According to r²SCAN, ZrTiNbN4 (P2/m) has a heat of formation of -1.4 eV atom⁻¹.
At the r²SCAN level, Hg4P2Se3 (P2221) shows a heat of formation of -0.1 eV atom⁻¹.
According to r2SCAN+rVV10, Mg2CdTeSe2 (Cmc21) has a bulk modulus K of 48 GPa.
At the r²SCAN level, L10 MnPd (P4/mmm) shows a modulus of rigidity (G) of 74 GPa and an E of 188 GPa.
According to r²SCAN, the (001) Pt11Ge6 surface (C222) has a surface energy of 1.2 J m-2.
According to r²SCAN, LaCo9Si4 (I4/mcm) has a maximum local moment m_max of 1.66 μ_B, a saturation magnetic polarisation J_s of 0.68 T, a Fermi-level spin polarization magnitude of 45 % and a ferromagnetic stabilization energy relative to the lowest competing magnetic order of 21 meV per magnetic atom.
According to r²SCAN, Cd3In3As2PSe3 (Pmm2) has a heat of formation of -0.6 eV atom⁻¹.
According to r²SCAN, LiGdSiO4 (Pnma) has a crystal density of 5.31 g cm⁻³, a decomposition energy (negative if stable) of 119 meV per atom and a cohesive energy per atom of 6.19 eV atom⁻¹.